{"compound": "amorphous InGaZnO4", "system": "Ga atom (bonded to 4 O; 2.99 Å from the defect) at an O vacancy holding one H (charge +1; as H on metal; the missing O was bonded to 3 In and 1 Zn; nearest metals Zn at 2.1 Å, In at 2.1 Å, In at 2.6 Å, In at 2.8 Å and Ga at 3.0 Å)", "method": "DFT-r2SCAN", "remark": "such values missed their lab check; a learned potential made the glass; the structure isn't a minimum in HSE06", "⁷¹Ga C_Q [MHz]": -15.9, "quadrupolar asymmetry parameter η_Q": 0.25}
{"compound": "amorphous Ga2O3", "system": "Ga atom (bonded to 5 O; to 4 O without the defect; 2.97 Å from the defect) at interstitial H (charge -1; as a hydroxyl; nearest metals Ga at 2.5 Å, Ga at 2.5 Å, Ga at 2.8 Å, Ga at 3.0 Å and Ga at 3.0 Å)", "method": "DFT-r2SCAN", "remark": "such values missed their lab check; a learned potential made the glass; metals trap two of the electrons, and in HSE06 such forms are almost never as stable as charge +1; includes a lasting rearrangement of the glass; the sign means little, as η is near 1", "⁷¹Ga C_Q [MHz]": -18.0, "quadrupolar asymmetry parameter η_Q": 0.97}
{"compound": "amorphous In-Ga-Zn-O (In:Ga:Zn = 2:3:1)", "system": "Ga atom (with a share of the trapped electrons; neighbours O at 1.92, 1.92, 1.96 and 2.02 Å; nearest metal Ga at 2.65 Å; 2.22 Å from the defect) at an O vacancy holding one H (charge -1; as H on metal; the missing O was bonded to 1 In and 2 Ga; nearest metals Ga at 2.0 Å, In at 2.1 Å, Ga at 2.2 Å, Ga at 2.6 Å and Ga at 3.4 Å)", "method": "DFT-r2SCAN", "remark": "such values missed their lab check; a learned potential made the glass; it may ionize in a larger cell; metals trap two of the electrons, and in HSE06 such forms are almost never as stable as charge +1", "⁷¹Ga C_Q [MHz]": 16.2, "quadrupolar asymmetry parameter η_Q": 0.20}
{"compound": "a-Ga-Zn-O (cation ratio Ga:Zn = 5:1)", "system": "Ga atom (bonded to 5 O at 1.81 to 2.10 Å), defect-free, quenched sample 2", "method": "LAK on r2SCAN geometries", "remark": "such values missed their lab check; a learned potential made the glass", "⁷¹Ga C_Q [MHz]": -19.0}